Relaxed structures from a DFT study of Ni on Al's site in Al7BN8 (Cm)

They can include metastable forms and reference structures, such as a clean host or a free molecule. Learned potentials proposed many of the starting structures, and made any amorphous part.

A periodic cell (Al104B15N120Ni, charge -2, atomic moments summing to 1 μB), relaxed in r2SCAN:
240
Lattice="9.7746 -9.1373 5.2844 -9.7746 -9.1373 -5.2844 4.8652 -9.1373 -10.5552" pbc="T T T"
Al 0.059 -22.85 -13.136
Al 0.061 -19.791 -13.138
N -1.842 -19.707 -13.068
Al 0.019 -16.787 -13.135
Al -4.808 -16.742 -13.135
Al 0.032 -13.701 -13.147
N -1.835 -16.975 -12.873
N 0.827 -21.326 -12.293
N 0.66 -18.289 -12.264
Al -2.403 -15.265 -12.335
N -4.249 -15.222 -12.262
N 0.798 -15.235 -12.303
B -2.423 -18.255 -12.24
N 2.977 -21.311 -10.677
N 2.963 -15.23 -10.685
N -1.922 -12.173 -10.671
N -1.917 -18.306 -10.603
Al -0.025 -18.28 -10.554
Al -4.896 -15.226 -10.558
Al 0.09 -15.23 -10.551
Al 4.861 -15.225 -10.555
Al -0.024 -12.183 -10.562
N 3.099 -24.346 -10.545
Al 0.13 -21.313 -10.536
N 3.128 -18.266 -10.533
N -1.78 -15.215 -10.549
N 3.123 -12.186 -10.546
Al -2.399 -16.714 -9.656
Al -2.405 -13.736 -9.656
Al 2.48 -13.675 -9.656
Al 2.487 -10.686 -9.663
N 5.349 -25.914 -9.618
Al 2.488 -22.866 -9.644
N 5.468 -22.816 -9.639
N 0.62 -19.77 -9.631
Al 2.495 -19.758 -9.646
N 5.483 -19.815 -9.633
N 0.598 -16.773 -9.641
Al 2.477 -16.778 -9.65
N -4.283 -16.723 -9.634
N 5.484 -16.72 -9.634
N -4.288 -13.722 -9.633
N 0.598 -13.684 -9.648
N 5.486 -13.733 -9.638
N 0.601 -10.687 -9.643
N 5.485 -10.641 -9.631
Al 4.954 -22.861 -7.857
Al 0.072 -19.806 -7.859
Al 4.951 -19.783 -7.854
Al 9.824 -19.811 -7.858
Al 4.947 -16.758 -7.856
Al 0.062 -16.73 -7.864
Al 9.832 -16.74 -7.856
Al -4.818 -13.683 -7.856
Al 0.065 -13.708 -7.867
Al 4.95 -13.688 -7.859
Al 4.957 -10.659 -7.856
Al 0.064 -10.641 -7.864
N 3.031 -22.961 -7.799
N 7.902 -22.676 -7.782
N 7.911 -19.907 -7.794
N 3.032 -19.664 -7.795
N 3.028 -16.871 -7.801
N -1.854 -16.613 -7.798
N 7.914 -16.625 -7.798
N -1.854 -13.822 -7.802
N 7.916 -13.837 -7.791
N 3.033 -13.581 -7.822
N -6.74 -10.807 -7.821
N 3.031 -10.76 -7.829
Al -4.824 -10.656 -7.849
N -1.852 -10.527 -7.803
N 3.018 -7.472 -7.769
N 0.658 -21.315 -6.989
Al 2.499 -21.32 -6.982
N 5.692 -21.314 -7.011
B 7.333 -21.329 -7.002
N 10.412 -21.325 -6.996
N 0.815 -18.266 -7.017
B 2.445 -18.265 -6.996
N 5.534 -18.268 -6.988
Al 7.378 -18.269 -6.975
N 10.572 -18.277 -7.014
N -4.065 -15.218 -7.014
B -2.434 -15.22 -7.001
N 0.653 -15.221 -6.998
Al 2.497 -15.217 -6.986
N 5.703 -15.23 -7.016
B 7.341 -15.228 -6.998
N 10.422 -15.228 -6.998
B -7.314 -12.186 -7.001
N -4.23 -12.172 -6.991
Al -2.388 -12.173 -6.982
N 0.809 -12.173 -7.03
N 5.539 -12.18 -6.997
Al 7.38 -12.183 -6.975
B 2.459 -12.143 -7.017
N -4.056 -9.12 -7.014
B -2.437 -9.125 -6.996
N 0.654 -9.136 -6.99
Al 2.498 -9.127 -6.977
N 5.693 -9.145 -6.987
N 2.974 -12.137 -5.502
N 2.968 -18.26 -5.391
N 12.737 -18.283 -5.417
N -1.905 -15.222 -5.399
N 7.883 -15.241 -5.401
N -6.798 -12.19 -5.402
N -1.896 -9.13 -5.399
N 2.975 -6.083 -5.39
N 3.129 -21.316 -5.256
Al 5.007 -21.315 -5.254
Al 0.123 -18.274 -5.26
Al 4.869 -18.267 -5.271
Al -0.005 -15.218 -5.279
N 3.134 -15.21 -5.255
Al 5.017 -15.215 -5.253
Al 9.783 -15.235 -5.271
Al -4.9 -12.164 -5.272
N -1.742 -12.176 -5.259
Al 0.134 -12.176 -5.262
Al 4.874 -12.187 -5.279
N -6.605 -9.19 -5.289
Al -9.751 -9.13 -5.271
Al -4.794 -9.136 -5.251
Al -0.001 -9.135 -5.273
Al 0.118 -6.089 -5.256
N 8.014 -18.267 -5.247
Al 9.898 -18.269 -5.249
N 8.033 -12.178 -5.25
N 3.127 -9.129 -5.246
Al 5.007 -9.138 -5.247
N 0.607 -19.821 -4.361
Al 2.488 -19.827 -4.364
N 5.487 -19.764 -4.351
Al 7.371 -19.759 -4.36
Al -2.395 -16.78 -4.374
Al 7.372 -16.777 -4.356
N 0.599 -16.723 -4.361
Al 2.477 -16.695 -4.358
Al 12.309 -16.718 -4.354
N -4.264 -13.672 -4.359
Al -2.378 -13.663 -4.361
N 0.626 -13.727 -4.369
Al 2.517 -13.65 -4.43
N 5.564 -13.679 -4.404
Al 7.414 -13.68 -4.376
N -4.247 -10.684 -4.354
Al -2.382 -10.684 -4.367
Al -7.268 -10.576 -4.351
N 0.624 -10.634 -4.354
Al 2.51 -10.63 -4.355
N -4.281 -7.582 -4.364
Al -2.408 -7.579 -4.372
N 0.613 -7.634 -4.355
Al 2.496 -7.634 -4.361
N 0.612 -4.543 -4.355
Al 2.495 -4.534 -4.363
N 5.48 -16.771 -4.347
N 10.403 -16.728 -4.349
N 10.38 -13.726 -4.349
N 5.478 -10.692 -4.34
Al 7.367 -10.708 -4.337
Ni -7.243 -7.415 -4.197
N 3.201 -13.352 -2.801
Al 0.042 -16.804 -2.586
Al 9.852 -16.758 -2.574
Al 4.949 -16.722 -2.561
Al 0.142 -13.709 -2.573
Al 9.845 -13.691 -2.57
Al 4.979 -13.635 -2.634
Al 0.084 -10.671 -2.576
Al 4.937 -10.645 -2.565
Al 0.067 -7.597 -2.58
Al 4.955 -7.612 -2.576
Al 0.064 -4.581 -2.58
N -1.859 -16.882 -2.531
N 7.93 -16.864 -2.518
N 3.006 -16.66 -2.498
N -1.804 -13.587 -2.524
N 7.937 -13.573 -2.518
N -1.827 -10.783 -2.522
N 7.936 -10.78 -2.502
N 3.024 -10.416 -2.491
N 3.041 -7.699 -2.519
N -1.847 -7.488 -2.529
N -1.853 -4.697 -2.533
N 3.04 -4.441 -2.519
N 0.653 -18.297 -1.722
Al 2.495 -18.328 -1.656
N 0.821 -15.302 -1.723
Al -2.376 -15.223 -1.712
N 5.536 -15.186 -1.749
Al 7.377 -15.212 -1.708
N 10.587 -15.222 -1.723
B 12.223 -15.238 -1.71
B -2.408 -12.181 -1.719
N 0.676 -12.177 -1.71
N 5.751 -12.151 -1.719
B 7.343 -12.161 -1.698
Al 2.526 -12.098 -1.72
Al -2.375 -9.138 -1.706
N 0.815 -9.12 -1.736
B 2.463 -9.116 -1.733
N 5.544 -9.124 -1.713
Al 7.383 -9.129 -1.704
B -2.443 -6.097 -1.731
N 0.657 -6.087 -1.714
Al 2.499 -6.076 -1.699
Al -2.388 -3.051 -1.713
N 0.82 -3.054 -1.74
B 2.339 -15.595 -1.535
N 2.991 -15.137 -0.319
N 7.876 -12.184 -0.102
N 2.981 -9.124 -0.106
Al 4.847 -15.238 -0.033
N 8.015 -15.225 0.023
Al 0.014 -12.184 0
N 3.125 -12.187 0.031
Al 4.996 -12.191 0.016
Al 9.767 -12.185 0.011
Al 0.139 -9.131 0.02
Al 4.877 -9.135 0.002
N 8.02 -9.136 0.025
N 3.139 -6.086 0.027
Al 5.017 -6.08 0.027
Al 0.142 -3.04 0.024
Al 0.117 -15.246 0.055
Al 2.489 -13.753 0.897
N 5.478 -13.742 0.912
Al 7.36 -13.741 0.911
Al 2.501 -10.699 0.918
N 5.497 -10.636 0.918
Al 7.377 -10.63 0.914
Al 2.501 -7.577 0.915
N 5.501 -7.635 0.918
Al 2.502 -4.59 0.916
Al 9.841 -10.661 2.706
N 7.923 -10.543 2.752
B 7.341 -9.143 3.571

A periodic cell (Al104B15N120Ni, atomic moments summing to 2.6 μB), relaxed in r2SCAN:
240
Lattice="9.7746 -9.1373 5.2844 -9.7746 -9.1373 -5.2844 4.8652 -9.1373 -10.5552" pbc="T T T"
Al 0.058 -22.856 -13.138
Al 0.059 -19.79 -13.137
N -1.857 -19.678 -13.077
Al 0.064 -16.771 -13.136
Al -4.821 -16.743 -13.13
Al 0.058 -13.698 -13.138
N -1.847 -16.905 -13.006
N 0.81 -21.323 -12.294
B -2.441 -18.277 -12.269
N 0.651 -18.281 -12.271
N -4.239 -15.228 -12.273
Al -2.402 -15.228 -12.26
N 0.808 -15.232 -12.295
N 2.968 -21.321 -10.678
N -1.914 -18.281 -10.667
N 2.967 -15.23 -10.679
N -1.916 -12.183 -10.681
Al -0.014 -18.277 -10.556
Al -4.899 -15.228 -10.557
Al -0.016 -12.184 -10.558
N 3.126 -24.364 -10.538
Al 0.119 -21.322 -10.536
N 3.125 -18.275 -10.534
N -1.759 -15.228 -10.534
Al 0.118 -15.231 -10.537
N 3.124 -12.185 -10.536
N 5.442 -25.913 -9.634
Al 2.485 -22.876 -9.645
N 5.484 -22.817 -9.633
N 0.605 -19.774 -9.636
Al 2.486 -19.766 -9.645
N 5.486 -19.824 -9.635
N 0.604 -16.779 -9.638
Al 2.485 -16.785 -9.646
N -4.28 -16.726 -9.639
Al -2.399 -16.72 -9.645
N 5.486 -16.726 -9.635
N -4.28 -13.73 -9.638
Al -2.399 -13.737 -9.645
N 0.603 -13.681 -9.639
Al 2.484 -13.674 -9.646
N 5.486 -13.732 -9.635
N 0.604 -10.688 -9.638
Al 2.485 -10.694 -9.646
N 5.483 -10.636 -9.633
Al 4.947 -22.857 -7.855
Al 0.068 -19.811 -7.858
Al 4.949 -19.787 -7.856
Al 9.831 -19.811 -7.854
Al 4.95 -16.764 -7.856
Al 0.067 -16.741 -7.859
Al 9.832 -16.742 -7.854
Al -4.816 -13.691 -7.859
Al 0.067 -13.718 -7.859
Al 4.95 -13.695 -7.856
Al -4.816 -10.668 -7.86
Al 4.948 -10.672 -7.854
Al 0.068 -10.649 -7.86
N 3.032 -22.969 -7.799
N 7.915 -22.724 -7.798
N 7.914 -19.924 -7.796
N 3.032 -19.674 -7.8
N 3.032 -16.878 -7.801
N -1.851 -16.626 -7.801
N 7.915 -16.628 -7.797
N -1.851 -13.83 -7.801
N 7.915 -13.832 -7.796
N 3.032 -13.581 -7.801
N -6.734 -10.781 -7.803
N 3.031 -10.785 -7.801
N -1.848 -10.535 -7.802
N 3.032 -7.49 -7.795
N 0.655 -21.322 -6.993
Al 2.495 -21.321 -6.98
N 5.699 -21.322 -7.012
B 7.329 -21.321 -6.994
N 10.419 -21.323 -6.99
N 0.817 -18.275 -7.017
B 2.448 -18.275 -6.999
N 5.538 -18.276 -6.992
Al 7.379 -18.275 -6.978
N 10.582 -18.277 -7.012
N -4.066 -15.227 -7.018
B -2.436 -15.228 -7
N 0.654 -15.229 -6.995
Al 2.495 -15.23 -6.984
N 5.701 -15.23 -7.013
B 7.331 -15.23 -6.994
N 10.42 -15.23 -6.99
B -7.32 -12.179 -7.001
N -4.229 -12.179 -6.995
Al -2.387 -12.181 -6.984
N 0.818 -12.184 -7.017
B 2.448 -12.183 -7
N 5.537 -12.184 -6.991
Al 7.378 -12.186 -6.977
N -4.06 -9.135 -7.02
B -2.431 -9.136 -7.001
N 0.656 -9.139 -6.993
Al 2.496 -9.139 -6.979
N 5.699 -9.142 -7.007
N 2.976 -18.274 -5.401
N 12.74 -18.278 -5.397
N -1.908 -15.228 -5.402
N 7.861 -15.23 -5.396
N -6.792 -12.178 -5.402
N 2.977 -12.182 -5.402
N -1.906 -9.137 -5.401
N 2.976 -6.09 -5.396
N 3.133 -21.319 -5.254
Al 5.01 -21.319 -5.253
Al 0.127 -18.275 -5.259
Al 4.876 -18.274 -5.276
N 8.018 -18.275 -5.252
Al 9.896 -18.275 -5.252
Al -0.009 -15.229 -5.28
N 3.133 -15.228 -5.259
Al 5.011 -15.229 -5.256
Al 9.762 -15.231 -5.273
Al -4.891 -12.18 -5.279
N -1.748 -12.183 -5.259
Al 0.129 -12.183 -5.259
Al 4.876 -12.184 -5.276
N 8.017 -12.185 -5.251
N -6.61 -9.161 -5.277
Al -4.738 -9.136 -5.259
Al -0.005 -9.138 -5.278
N 3.132 -9.137 -5.253
Al 5.009 -9.139 -5.251
Al 0.129 -6.091 -5.257
N 0.612 -19.823 -4.359
Al 2.493 -19.828 -4.366
N 5.496 -19.771 -4.355
Al 7.377 -19.764 -4.362
Al -2.391 -16.785 -4.37
N 5.497 -16.778 -4.358
Al 7.379 -16.784 -4.363
N 0.611 -16.726 -4.361
Al 2.493 -16.719 -4.371
N 10.384 -16.727 -4.353
Al 12.269 -16.72 -4.361
N -4.272 -13.679 -4.362
Al -2.391 -13.672 -4.37
N 0.613 -13.732 -4.362
Al 2.493 -13.736 -4.373
N 5.497 -13.681 -4.357
Al 7.378 -13.676 -4.363
N 10.379 -13.733 -4.352
N -4.264 -10.687 -4.358
Al -2.385 -10.694 -4.367
N 5.495 -10.688 -4.353
Al 7.376 -10.697 -4.357
Al -7.28 -10.621 -4.359
N 0.613 -10.635 -4.358
Al 2.494 -10.629 -4.364
Ni -7.264 -7.635 -4.357
N -4.267 -7.589 -4.358
Al -2.384 -7.581 -4.367
N 0.612 -7.641 -4.357
Al 2.494 -7.646 -4.364
N 0.613 -4.543 -4.357
Al 2.494 -4.534 -4.363
Al 0.072 -16.763 -2.583
Al 9.847 -16.764 -2.575
Al 4.959 -16.74 -2.58
Al 0.074 -13.694 -2.584
Al 4.961 -13.718 -2.578
Al 9.842 -13.695 -2.574
Al 0.078 -10.673 -2.579
Al 4.958 -10.65 -2.575
Al 0.077 -7.603 -2.579
Al 4.958 -7.625 -2.576
Al 0.075 -4.58 -2.579
N -1.845 -16.878 -2.526
N 7.929 -16.877 -2.518
N 3.041 -16.624 -2.53
N 3.043 -13.823 -2.533
N -1.843 -13.581 -2.526
N 7.925 -13.582 -2.517
N -1.839 -10.787 -2.523
N 7.925 -10.787 -2.515
N 3.041 -10.535 -2.519
N 3.041 -7.738 -2.519
N -1.84 -7.491 -2.522
N -1.843 -4.695 -2.524
N 3.041 -4.441 -2.518
N 0.66 -18.274 -1.719
Al 2.497 -18.262 -1.707
Al -2.379 -15.229 -1.707
N 0.822 -15.228 -1.746
B 2.455 -15.223 -1.73
N 5.55 -15.231 -1.715
Al 7.39 -15.231 -1.7
N 10.593 -15.229 -1.73
B 12.223 -15.229 -1.711
B -2.425 -12.185 -1.721
N 0.663 -12.185 -1.716
Al 2.504 -12.183 -1.703
N 5.709 -12.185 -1.733
B 7.34 -12.185 -1.714
Al -2.375 -9.14 -1.705
N 0.826 -9.138 -1.736
B 2.456 -9.137 -1.718
N 5.545 -9.137 -1.713
Al 7.387 -9.138 -1.7
B -2.426 -6.093 -1.721
N 0.663 -6.091 -1.715
Al 2.504 -6.09 -1.701
Al -2.38 -3.047 -1.707
N 0.825 -3.045 -1.737
N 2.991 -15.181 -0.178
N 7.867 -12.185 -0.116
N 2.984 -9.137 -0.119
Al 0.141 -15.223 0.014
Al 4.884 -15.237 0.001
N 8.027 -15.229 0.027
Al 0.002 -12.183 0
N 3.141 -12.182 0.024
Al 5.018 -12.187 0.025
Al 9.766 -12.184 0.007
Al 0.137 -9.138 0.022
Al 4.884 -9.138 0.003
N 8.024 -9.138 0.026
Al 0.001 -6.092 0.001
N 3.141 -6.09 0.025
Al 5.019 -6.091 0.024
Al 0.136 -3.047 0.021
Al 0.001 -0.006 -0.004
Al 2.496 -13.673 0.914
N 5.501 -13.738 0.923
Al 7.383 -13.741 0.916
Al 2.501 -10.692 0.914
N 5.502 -10.637 0.923
Al 7.384 -10.629 0.915
Al 2.502 -7.582 0.914
N 5.503 -7.641 0.922
Al 2.502 -4.599 0.915
Al 9.848 -10.649 2.703
N 7.931 -10.537 2.759
B 7.347 -9.139 3.561

A periodic cell (Al104B15N120Ni, charge +2, atomic moments summing to 0.9 μB), relaxed in r2SCAN with forces of up to 0.14 eV/Å left:
240
Lattice="9.7746 -9.1373 5.2844 -9.7746 -9.1373 -5.2844 4.8652 -9.1373 -10.5552" pbc="T T T"
N -1.437 -15.95 -13.619
Al 0.075 -19.771 -13.136
Al -4.814 -16.757 -13.141
Al 0.109 -13.624 -13.104
N -1.885 -19.686 -13.021
N 0.81 -21.307 -12.299
N 0.62 -18.217 -12.31
N -4.189 -15.241 -12.302
N 0.898 -15.152 -12.275
Al -2.378 -14.988 -12.255
B -2.58 -18.721 -12.051
N 2.978 -21.322 -10.686
N -1.933 -18.341 -10.713
N 3.002 -15.218 -10.67
N 3.144 -24.347 -10.569
Al -0.002 -18.277 -10.582
Al -4.882 -15.226 -10.57
N -1.734 -15.238 -10.572
N -1.906 -12.138 -10.64
Al 0.123 -21.328 -10.542
N 3.127 -18.278 -10.545
Al 0.153 -15.215 -10.544
Al -0.007 -12.153 -10.547
N 3.146 -12.173 -10.533
N 5.338 -25.95 -9.666
Al 2.485 -22.875 -9.659
N 0.602 -19.769 -9.66
Al 2.489 -19.767 -9.654
N 0.6 -16.781 -9.663
Al 2.496 -16.782 -9.661
N -4.272 -16.731 -9.658
Al -2.403 -16.72 -9.672
N -4.257 -13.731 -9.657
Al 2.499 -13.662 -9.653
Al 2.477 -10.689 -9.659
N 5.531 -22.842 -9.646
N 5.506 -19.835 -9.641
N 5.501 -16.735 -9.642
Al -2.375 -13.72 -9.643
N 0.613 -13.667 -9.646
N 5.506 -13.732 -9.638
N 0.609 -10.664 -9.636
N 5.494 -10.637 -9.644
Al 4.942 -22.848 -7.86
Al 0.083 -19.811 -7.87
Al 4.96 -19.775 -7.859
Al 9.845 -19.774 -7.854
Al 4.956 -16.764 -7.869
Al 0.071 -16.743 -7.879
Al 9.836 -16.727 -7.865
Al -4.803 -13.686 -7.873
Al 0.076 -13.712 -7.87
Al 4.952 -13.71 -7.87
Al -4.811 -10.661 -7.864
Al 4.925 -10.721 -7.888
Al 0.07 -10.639 -7.867
N 3.046 -22.971 -7.814
N 7.929 -19.856 -7.796
N 3.039 -19.668 -7.817
N 3.037 -16.879 -7.821
N -1.845 -16.636 -7.836
N 7.921 -16.607 -7.804
N -1.841 -13.832 -7.81
N 7.932 -13.845 -7.813
N 3.037 -13.575 -7.811
N -6.726 -10.756 -7.811
N 3.034 -10.786 -7.812
N -1.844 -10.521 -7.802
N 3.057 -7.496 -7.792
N 7.948 -22.496 -7.681
N 0.671 -21.323 -7.012
Al 2.512 -21.317 -6.99
N 5.705 -21.303 -7.014
N 10.457 -21.261 -6.967
B 7.364 -21.234 -6.96
N 0.824 -18.274 -7.037
B 2.456 -18.28 -7.026
N 5.545 -18.262 -6.995
Al 7.385 -18.239 -6.976
N 10.59 -18.25 -7.021
N -4.058 -15.226 -7.035
B -2.433 -15.223 -7.018
N 0.659 -15.231 -7.017
Al 2.498 -15.231 -7.02
N 5.708 -15.232 -7.023
B 7.342 -15.243 -7.01
N 10.423 -15.219 -6.998
Al 7.376 -12.27 -6.968
B -7.306 -12.165 -7.004
N -4.221 -12.175 -7.006
Al -2.383 -12.174 -6.997
N 0.824 -12.178 -7.026
B 2.449 -12.181 -7.02
N 5.542 -12.202 -6.996
N 5.742 -9.207 -6.988
N -4.057 -9.129 -7.027
B -2.411 -9.141 -7.009
N 0.671 -9.132 -7.01
Al 2.5 -9.142 -6.99
N 2.991 -18.282 -5.427
N 12.723 -18.285 -5.422
N -1.907 -15.229 -5.422
N 7.866 -15.231 -5.403
N -6.78 -12.169 -5.399
N 2.989 -12.177 -5.418
N -1.851 -9.168 -5.427
N 2.996 -6.092 -5.406
N 3.148 -21.314 -5.263
Al 5.025 -21.306 -5.258
Al 0.126 -18.281 -5.283
Al 4.891 -18.271 -5.281
N 8.026 -18.252 -5.251
Al 9.907 -18.256 -5.258
Al -0.015 -15.233 -5.309
N 3.137 -15.23 -5.293
Al 5.017 -15.233 -5.273
Al 9.768 -15.231 -5.281
Al -4.883 -12.179 -5.291
N -1.749 -12.184 -5.27
Al 0.12 -12.178 -5.277
Al 4.883 -12.196 -5.279
Al 0.032 -9.155 -5.294
N -6.586 -9.133 -5.274
Al -4.716 -9.129 -5.262
N 3.132 -9.147 -5.257
Al 0.167 -6.081 -5.27
N 8.015 -12.206 -5.25
Al 4.988 -9.149 -5.218
Al 2.488 -16.74 -4.461
Al 2.483 -13.726 -4.46
N 0.628 -19.816 -4.376
Al 2.508 -19.826 -4.375
N 5.501 -19.759 -4.355
Al 7.382 -19.734 -4.351
Al -2.393 -16.78 -4.389
N 5.494 -16.766 -4.35
Al 7.382 -16.775 -4.362
N 0.617 -16.728 -4.387
N 10.408 -16.713 -4.358
Al 12.298 -16.716 -4.378
N -4.268 -13.677 -4.374
Al -2.394 -13.674 -4.392
N 0.612 -13.734 -4.386
N 5.493 -13.694 -4.351
Al 7.381 -13.699 -4.359
N 10.383 -13.732 -4.36
N -4.272 -10.688 -4.355
Al -2.381 -10.694 -4.379
Al -7.275 -10.606 -4.386
N 0.625 -10.648 -4.36
Al 2.497 -10.64 -4.364
N -4.063 -7.645 -4.401
Al -2.233 -7.61 -4.396
N 0.616 -7.643 -4.364
Al 2.501 -7.645 -4.369
N 0.637 -4.533 -4.367
Al 2.517 -4.527 -4.371
Al 7.376 -10.754 -4.312
N 5.501 -10.702 -4.35
Ni -7.425 -7.707 -4.297
Al -4.541 -7.511 -2.659
Al 0.051 -16.797 -2.62
Al 9.857 -16.756 -2.586
Al 4.974 -16.731 -2.575
N 3.014 -16.569 -2.574
N 3.012 -13.893 -2.57
Al -4.794 -13.713 -2.597
Al 0.048 -13.665 -2.619
Al 4.97 -13.733 -2.576
Al 9.852 -13.7 -2.581
Al 0.082 -10.668 -2.585
Al 4.959 -10.659 -2.568
Al 0.109 -7.602 -2.571
Al 4.969 -7.626 -2.583
Al 0.123 -4.572 -2.581
N -1.841 -16.863 -2.545
N 7.93 -16.863 -2.518
N -1.846 -13.574 -2.544
N 7.924 -13.589 -2.518
N -1.842 -10.78 -2.528
N 7.936 -10.797 -2.509
N 3.048 -10.571 -2.521
N 3.053 -7.748 -2.529
N -1.808 -7.481 -2.515
N -1.783 -4.668 -2.507
N 3.057 -4.431 -2.525
B 2.334 -15.236 -2.233
N 0.875 -15.231 -1.81
N 0.664 -18.271 -1.731
Al 2.495 -18.255 -1.69
Al -2.384 -15.222 -1.726
N 5.514 -15.226 -1.66
Al 7.395 -15.228 -1.693
N 10.618 -15.228 -1.742
B 12.239 -15.234 -1.717
B -2.422 -12.175 -1.728
N 0.661 -12.194 -1.723
Al 2.493 -12.207 -1.698
N 5.706 -12.197 -1.735
B 7.355 -12.197 -1.71
Al -2.365 -9.129 -1.714
N 0.842 -9.146 -1.738
B 2.466 -9.144 -1.715
N 5.554 -9.142 -1.725
Al 7.393 -9.136 -1.711
N 0.691 -6.089 -1.718
Al 2.527 -6.088 -1.711
B -2.359 -6.037 -1.699
Al -2.346 -3.016 -1.704
N 0.848 -3.032 -1.742
N 7.892 -12.173 -0.129
N 2.999 -9.144 -0.133
Al 0.147 -15.237 -0.008
N 8.066 -15.208 0.017
Al 0.011 -12.188 -0.003
N 3.163 -12.233 0.025
Al 5.054 -12.185 0.031
Al 9.793 -12.176 -0.009
Al 0.145 -9.144 0.018
Al 4.897 -9.134 -0.006
N 8.028 -9.131 0.011
Al 0.032 -6.093 -0.001
N 3.155 -6.092 0.014
Al 5.027 -6.088 0.011
Al 0.155 -3.055 0.012
Al 5.098 -15.253 0.124
Al 7.465 -13.715 0.935
Al 2.527 -10.68 0.91
N 5.512 -10.629 0.917
Al 7.397 -10.621 0.905
Al 2.515 -7.581 0.905
N 5.506 -7.635 0.911
Al 2.518 -4.601 0.899
N 3.37 -15.293 0.978
N 5.589 -13.689 0.965
Al 2.508 -13.561 1.109
Al 9.865 -10.65 2.682
N 7.95 -10.52 2.743
B 7.343 -9.135 3.552
Al 9.74 -9.173 5.25

A periodic cell (Al41B6N48Ni, charge -1, atomic moments summing to 1.8 μB), relaxed in r2SCAN with forces of up to 0.22 eV/Å left:
96
Lattice="9.7657 0 0.0055 4.8829 -9.1373 0.0027 -0.0177 0 -10.5579" pbc="T T T"
Al 4.878 -9.118 -10.545
Al 9.878 -9.129 -10.527
Al 5.01 -6.092 -10.534
N 12.881 -6.074 -10.533
Al 4.861 -3.034 -10.55
N 8.015 -3.02 -10.536
Al 9.89 -3.036 -10.528
Al 7.363 -4.526 -9.673
N 5.399 -7.626 -9.628
Ni 7.417 -7.558 -9.577
N 10.362 -7.576 -9.621
Al 12.259 -7.568 -9.635
Al 2.478 -4.592 -9.646
N 10.36 -4.592 -9.632
N 5.482 -4.532 -9.636
Al 2.486 -1.451 -9.633
N 5.496 -1.543 -9.628
Al 7.371 -1.542 -9.646
N 10.367 -1.489 -9.623
Al 4.957 -7.608 -7.859
Al 4.947 -4.587 -7.86
Al 9.829 -4.563 -7.855
Al 4.945 -1.518 -7.855
Al 9.817 -7.65 -7.836
N 12.787 -7.488 -7.778
N 3.027 -4.699 -7.797
N 7.912 -4.464 -7.811
N 7.915 -1.654 -7.798
Al 9.836 -1.527 -7.846
N 3.034 -1.409 -7.786
N 7.929 -7.799 -7.643
B 7.348 -9.118 -6.962
N 5.534 -6.091 -6.986
Al 7.375 -6.115 -6.963
N 10.575 -6.096 -7.008
B 12.21 -6.102 -6.996
N 5.701 -3.05 -7.013
B 7.332 -3.052 -7.002
Al 2.494 -3.047 -6.983
N 10.417 -3.049 -6.989
N 0.815 -0.002 -6.999
N 5.548 -0.02 -6.978
Al 7.384 -0.004 -6.972
N 12.743 -6.093 -5.388
N 7.859 -3.044 -5.409
Al 4.876 -6.091 -5.273
Al 9.888 -6.093 -5.251
N 3.129 -3.046 -5.253
Al 5.005 -3.043 -5.256
Al 9.758 -3.045 -5.273
Al 0.13 0.001 -5.251
N 2.978 -0.016 -5.348
Al 4.873 -0.004 -5.265
N 8.014 -6.084 -5.235
N 8.018 0 -5.243
N 5.494 -7.586 -4.352
Al 7.379 -7.583 -4.35
N 10.382 -7.64 -4.352
Al 12.26 -7.645 -4.357
N 5.49 -4.588 -4.358
Al 7.372 -4.588 -4.373
Al 2.495 -4.538 -4.366
N 10.383 -4.542 -4.358
Al 7.379 -1.492 -4.362
Al 2.488 -1.56 -4.349
N 10.371 -1.552 -4.345
N 5.499 -1.502 -4.346
Al 4.958 -7.609 -2.571
Al 9.834 -7.597 -2.575
N 7.923 -4.648 -2.555
Al 9.835 -4.567 -2.58
Al 4.954 -4.548 -2.576
Al 4.947 -1.524 -2.566
Al 9.839 -1.501 -2.566
N 12.807 -7.732 -2.517
N 7.924 -7.473 -2.524
N 3.041 -4.437 -2.525
N 3.032 -1.65 -2.516
N 7.923 -1.385 -2.519
N 5.543 -9.124 -1.714
Al 7.387 -9.106 -1.678
N 10.596 -9.127 -1.733
B 12.222 -9.128 -1.709
N 5.703 -6.072 -1.744
B 7.348 -6.054 -1.713
N 10.433 -6.083 -1.727
Al 12.271 -6.082 -1.698
B 2.456 -3.026 -1.71
N 5.543 -3.036 -1.71
Al 7.387 -3.03 -1.702
N 10.589 -3.036 -1.73
N 7.875 -5.99 -0.231
N 12.749 -9.128 -0.118
N 2.981 -3.04 -0.115
Al 9.748 -6.088 -0.013
N 3.174 -0.033 -0.002
